{"formula": "tetragonal TbV₄Fe₈", "sg": "I4/mmm", "xc": "DFT-r2SCAN", "V-site V_zz [×10²¹ V/m²]": 2.99, "vanadium electric field gradient (EFG) asymmetry parameter": 0.61, "magnitude of the V quadrupole coupling constant [MHz]": 3.76, "position of the highest-frequency peak in the vanadium NQR spectrum [MHz]": 0.775}
{"formula": "monoclinic Pb₆BiSb₂I₃", "sg": "C2/m", "xc": "r2SCAN+rVV10", "Bi-site V_zz [×10²¹ V/m²]": -13.4, "bismuth electric field gradient (EFG) asymmetry parameter": 0.01, "magnitude of the Bi quadrupole coupling constant [MHz]": 136, "position of the highest-frequency peak in the bismuth NQR spectrum [MHz]": 22.7, "Sb-site V_zz [×10²¹ V/m²]": -4.83, "antimony electric field gradient (EFG) asymmetry parameter": 0.01}
{"formula": "monoclinic KNaBeI₄", "sg": "P2₁/m", "xc": "r2SCAN+rVV10", "K-site V_zz [×10²¹ V/m²]": -0.63, "potassium electric field gradient (EFG) asymmetry parameter": 0.21, "magnitude of the K quadrupole coupling constant [MHz]": 0.920, "position of the highest-frequency peak in the potassium NQR spectrum [MHz]": 0.463, "Na-site V_zz [×10²¹ V/m²]": 0.37, "sodium electric field gradient (EFG) asymmetry parameter": 0.62}
{"formula": "orthorhombic SrMgAu₂", "sg": "Pnma", "xc": "DFT-r2SCAN", "Sr-site V_zz [×10²¹ V/m²]": -0.72, "strontium electric field gradient (EFG) asymmetry parameter": 0.30, "magnitude of the Sr quadrupole coupling constant [MHz]": 5.34, "position of the highest-frequency peak in the strontium NQR spectrum [MHz]": 0.883, "Mg-site V_zz [×10²¹ V/m²]": 0.79, "magnesium electric field gradient (EFG) asymmetry parameter": 0.58}
{"formula": "orthorhombic ZrTi₂Nb", "sg": "Pmma", "xc": "DFT-r2SCAN", "Zr-site V_zz [×10²¹ V/m²]": 3.14, "zirconium electric field gradient (EFG) asymmetry parameter": 0.20, "magnitude of the Zr quadrupole coupling constant [MHz]": 13.4, "position of the highest-frequency peak in the zirconium NQR spectrum [MHz]": 3.98, "Ti-site V_zz [×10²¹ V/m²]": -1.06, "titanium electric field gradient (EFG) asymmetry parameter": 0.58}
{"formula": "tetragonal V₃MnFe₂", "sg": "P4/mmm", "xc": "DFT-r2SCAN", "Fe-site V_zz [×10²¹ V/m²]": -0.04, "iron electric field gradient (EFG) asymmetry parameter": 0.00}
{"formula": "triclinic AuAsTe", "sg": "P1̄", "xc": "r2SCAN+rVV10", "As-site V_zz [×10²¹ V/m²]": -15.8, "arsenic electric field gradient (EFG) asymmetry parameter": 0.41, "magnitude of the As quadrupole coupling constant [MHz]": 119, "position of the highest-frequency peak in the arsenic NQR spectrum [MHz]": 61.1, "Te-site V_zz [×10²¹ V/m²]": 31.1, "tellurium electric field gradient (EFG) asymmetry parameter": 0.24}
{"formula": "monoclinic Ta₄MoS₁₀", "sg": "Cm", "xc": "r2SCAN+rVV10", "Mo-site V_zz [×10²¹ V/m²]": -6.43, "molybdenum electric field gradient (EFG) asymmetry parameter": 0.92, "magnitude of the Mo quadrupole coupling constant [MHz]": 3.42, "position of the highest-frequency peak in the molybdenum NQR spectrum [MHz]": 0.916}
{"formula": "V5Ga2C3", "sg": "R-3m", "xc": "DFT-r2SCAN", "Ga-site V_zz [×10²¹ V/m²]": -12.7, "gallium electric field gradient (EFG) asymmetry parameter": 0.00, "magnitude of the Ga quadrupole coupling constant [MHz]": 52.4, "position of the highest-frequency peak in the gallium NQR spectrum [MHz]": 26.2}
{"formula": "MgV2Ir3Sb3", "sg": "Cc", "xc": "DFT-r2SCAN", "Mg-site V_zz [×10²¹ V/m²]": -0.34, "magnesium electric field gradient (EFG) asymmetry parameter": 0.32, "magnitude of the Mg quadrupole coupling constant [MHz]": 1.65, "position of the highest-frequency peak in the magnesium NQR spectrum [MHz]": 0.487}
{"formula": "orthorhombic RbBe₂PH₂", "sg": "Cmcm", "xc": "DFT-r2SCAN", "Rb-site V_zz [×10²¹ V/m²]": -1.65, "rubidium electric field gradient (EFG) asymmetry parameter": 0.53, "magnitude of the Rb quadrupole coupling constant [MHz]": 5.32, "position of the highest-frequency peak in the rubidium NQR spectrum [MHz]": 2.78, "Be-site V_zz [×10²¹ V/m²]": -0.26, "beryllium electric field gradient (EFG) asymmetry parameter": 0.46}
{"formula": "Zn2FeRh3O8", "sg": "R-3m", "xc": "r2SCAN+U", "Zn-site V_zz [×10²¹ V/m²]": 1.09, "zinc electric field gradient (EFG) asymmetry parameter": 0.02, "magnitude of the Zn quadrupole coupling constant [MHz]": 3.23, "position of the highest-frequency peak in the zinc NQR spectrum [MHz]": 0.969, "Fe-site V_zz [×10²¹ V/m²]": 1.25, "iron electric field gradient (EFG) asymmetry parameter": 0.02}
{"formula": "cubic Sn₃As₄", "sg": "P4̄3m", "xc": "r2SCAN+rVV10", "Sn-site V_zz [×10²¹ V/m²]": 1.58, "tin electric field gradient (EFG) asymmetry parameter": 0.00, "As-site V_zz [×10²¹ V/m²]": -4.77, "arsenic electric field gradient (EFG) asymmetry parameter": 0.00, "magnitude of the As quadrupole coupling constant [MHz]": 35.9, "position of the highest-frequency peak in the arsenic NQR spectrum [MHz]": 17.9}
{"formula": "monoclinic La₈IrPt₂C", "sg": "P2/m", "xc": "DFT-r2SCAN", "C-site V_zz [×10²¹ V/m²]": 0.48, "carbon electric field gradient (EFG) asymmetry parameter": 0.06}
{"formula": "tetragonal TaNb₂Mn", "sg": "I4/mmm", "xc": "DFT-r2SCAN", "Ta-site V_zz [×10²¹ V/m²]": 4.79, "tantalum electric field gradient (EFG) asymmetry parameter": 0.00, "magnitude of the Ta quadrupole coupling constant [MHz]": 367, "position of the highest-frequency peak in the tantalum NQR spectrum [MHz]": 78.7, "Mn-site V_zz [×10²¹ V/m²]": -3.29, "manganese electric field gradient (EFG) asymmetry parameter": 0.00}
{"formula": "antiperovskite Ho₃InN", "xc": "DFT-r2SCAN", "In-site V_zz [×10²¹ V/m²]": 0.00, "N-site V_zz [×10²¹ V/m²]": 0.00}
{"formula": "tetragonal LaRh₂SbAs", "sg": "P4/nmm", "xc": "DFT-r2SCAN", "La-site V_zz [×10²¹ V/m²]": -2.15, "lanthanum electric field gradient (EFG) asymmetry parameter": 0.00, "magnitude of the La quadrupole coupling constant [MHz]": 10.7, "position of the highest-frequency peak in the lanthanum NQR spectrum [MHz]": 2.30, "Sb-site V_zz [×10²¹ V/m²]": -1.17, "antimony electric field gradient (EFG) asymmetry parameter": 0.00}
{"formula": "cubic CaCo₄Sn₁₂", "sg": "Im3̄", "xc": "DFT-r2SCAN", "Ca-site V_zz [×10²¹ V/m²]": -0.03, "Co-site V_zz [×10²¹ V/m²]": 5.29, "cobalt electric field gradient (EFG) asymmetry parameter": 0.44, "magnitude of the Co quadrupole coupling constant [MHz]": 53.7, "position of the highest-frequency peak in the cobalt NQR spectrum [MHz]": 11.3, "Sn-site V_zz [×10²¹ V/m²]": -22.0}
{"formula": "Mg3Pd4Ga", "sg": "I4/mmm", "xc": "DFT-r2SCAN", "Pd-site V_zz [×10²¹ V/m²]": 2.00, "palladium electric field gradient (EFG) asymmetry parameter": 0.61, "magnitude of the Pd quadrupole coupling constant [MHz]": 32.0, "position of the highest-frequency peak in the palladium NQR spectrum [MHz]": 9.01, "Ga-site V_zz [×10²¹ V/m²]": -0.28, "gallium electric field gradient (EFG) asymmetry parameter": 0.00}
{"formula": "NaAcI4", "sg": "C2/m", "xc": "r2SCAN+rVV10", "Na-site V_zz [×10²¹ V/m²]": 0.33, "sodium electric field gradient (EFG) asymmetry parameter": 0.64, "magnitude of the Na quadrupole coupling constant [MHz]": 0.832, "position of the highest-frequency peak in the sodium NQR spectrum [MHz]": 0.443, "Ac-site V_zz [×10²¹ V/m²]": -16.0, "actinium electric field gradient (EFG) asymmetry parameter": 0.36}
{"formula": "tetragonal HfTi₂Pd", "sg": "P4mm", "xc": "DFT-r2SCAN", "Hf-site V_zz [×10²¹ V/m²]": 2.31, "hafnium electric field gradient (EFG) asymmetry parameter": 0.00, "magnitude of the Hf quadrupole coupling constant [MHz]": 188, "position of the highest-frequency peak in the hafnium NQR spectrum [MHz]": 40.4, "Pd-site V_zz [×10²¹ V/m²]": -7.53, "palladium electric field gradient (EFG) asymmetry parameter": 0.00}
{"formula": "KAuPuS3", "sg": "Cmcm", "xc": "r2SCAN+rVV10", "K-site V_zz [×10²¹ V/m²]": -0.83, "potassium electric field gradient (EFG) asymmetry parameter": 0.39, "magnitude of the K quadrupole coupling constant [MHz]": 1.21, "position of the highest-frequency peak in the potassium NQR spectrum [MHz]": 0.619}
{"formula": "rhombohedral MgRh₄Ga₃", "sg": "R3̄m", "xc": "DFT-r2SCAN", "Mg-site V_zz [×10²¹ V/m²]": 0.13, "magnesium electric field gradient (EFG) asymmetry parameter": 0.00, "magnitude of the Mg quadrupole coupling constant [MHz]": 0.638, "position of the highest-frequency peak in the magnesium NQR spectrum [MHz]": 0.191}
{"formula": "tetragonal ordered Fe₂CoSn₀.₅Si₀.₅", "sg": "P4̄m2", "xc": "DFT-r2SCAN", "Si-site V_zz [×10²¹ V/m²]": 0.16, "silicon electric field gradient (EFG) asymmetry parameter": 0.00}